Calculated properties

Compound	System	Functional	Remark	Smallest-magnitude principal value of the ¹⁷⁷Hf hyperfine tensor [MHz]	¹⁷⁷Hf HFC principal value A$_{ii}$ (second largest in magnitude) [MHz]	¹⁷⁷Hf HFC principal value A$_{ii}$ (greatest in magnitude) [MHz]
monoclinic hafnium oxide	oxygen divacancy ($\mathrm{V_{O}}$–$\mathrm{V_{O}}$), charge -1, spin 1/2, on the O site with 4 Hf at a mean 2.20 Å and the O site with 4 Hf at a mean 2.20 Å, about Ci symmetry, nucleus: Hf with 6 O at 2.05 to 2.26 Å, 3.42 Å from the atom with the most spin, mean of 2 alike	hybrid DFT (HSE06)	hardly checked against measurements for such a metal; the orbital term is left out, and may be large; the isotropic part lacks core polarization	2.63	3.15	6.70